Simulation summary

Crystal; Symmetry; System; Theory; Remark; Result
orthorhombic CdP2; -; Te_P defect (site 2 of 2), 1 in 16; r²SCAN; -; "a-axis length 10.05 Å; length of lattice vector b 5.457 Å; lattice constant c 5.297 Å; average distance from the dopant site to its 2 nearest neighbors 2.603 Å; lattice volume change on a per-atom basis 3.459 %"
CaIn2SnBi2; Pmc21; -; PET-MAD-S 1.6 (machine-learned potential); "doubtful: it relaxed to a cell whose proportions differ from the given one's by over 8%; without LO-TO splitting"; top zone-centre optical mode 193 cm⁻¹